Calculated properties

Compound, Symmetry, System, Theory, Result
Y2Fe2RhIr2B4, "Fmmm, No. 69", 57Fe Mössbauer parameters, r2SCAN, isomer shift against α-iron (Fe) -0.15 mm/s; quadrupole splitting (Fe) -0.14 mm/s; field gradient Vzz (Fe) -0.77 ×10²¹ V/m²; field gradient's asymmetry (Fe) 0.74
C2H9ClFeN3O3S, P-1, 57Fe Mössbauer spectrum, r2SCAN+rVV10, isomer shift against α-iron (Fe) -0.18 mm/s; quadrupole splitting (Fe) 0.80 mm/s; field gradient Vzz (Fe) 4.53 ×10²¹ V/m²; field gradient's asymmetry (Fe) 0.63
C26H40FeN2O2, "P-1, No. 2", 57Fe Mössbauer parameters, r2SCAN+rVV10, isomer shift against α-iron (Fe) 0.44 mm/s; quadrupole splitting (Fe) 2.12 mm/s; field gradient Vzz (Fe) 12.7 ×10²¹ V/m²; field gradient's asymmetry (Fe) 0.04
lead iron molybdenum oxide (PbFeMo2O8), "C2/m, No. 12", 57Fe Mössbauer parameters, r2SCAN, isomer shift against α-iron (Fe) 1.06 mm/s; quadrupole splitting (Fe) 2.99 mm/s; field gradient Vzz (Fe) 17.8 ×10²¹ V/m²; field gradient's asymmetry (Fe) 0.21; spin moment in atomic sphere (Fe) 3.47 μB
FeGeSi30, "P1, No. 1", 57Fe Mössbauer parameters, r2SCAN, isomer shift against α-iron (Fe) -0.22 mm/s; quadrupole splitting (Fe) 0.08 mm/s; field gradient Vzz (Fe) 0.46 ×10²¹ V/m²; field gradient's asymmetry (Fe) 0.78
UNpMnFe intermetallic, "F-43m, No. 216", 57Fe Mössbauer parameters, r2SCAN, isomer shift against α-iron (Fe) -0.10 mm/s; quadrupole splitting (Fe) 0.00 mm/s; spin moment in atomic sphere (Fe) 2.55 μB
C12H18FeO6Sn, "P-1, No. 2", 57Fe Mössbauer parameters, r2SCAN+rVV10, isomer shift against α-iron (Fe) -0.29 mm/s; quadrupole splitting (Fe) 2.47 mm/s; field gradient Vzz (Fe) 14.8 ×10²¹ V/m²; field gradient's asymmetry (Fe) 0.16
FeNi intermetallic, "Fd-3m, No. 227", 57Fe Mössbauer parameters, r2SCAN, isomer shift against α-iron (Fe) 0.03 mm/s; quadrupole splitting (Fe) 0.00 mm/s; spin moment in atomic sphere (Fe) 2.93 μB
yttrium iron boride (Y2FeB10), "Pbam, No. 55", 57Fe Mössbauer parameters, r2SCAN, isomer shift against α-iron (Fe) -0.10 mm/s; quadrupole splitting (Fe) -0.16 mm/s; field gradient Vzz (Fe) -0.85 ×10²¹ V/m²; field gradient's asymmetry (Fe) 0.83
scandium iron cobalt phosphide (ScFeCoP2), "I-4m2, No. 119", 57Fe Mössbauer parameters, r2SCAN, isomer shift against α-iron (Fe) 0.21 mm/s; quadrupole splitting (Fe) -0.26 mm/s; field gradient Vzz (Fe) -1.55 ×10²¹ V/m²; field gradient's asymmetry (Fe) 0.00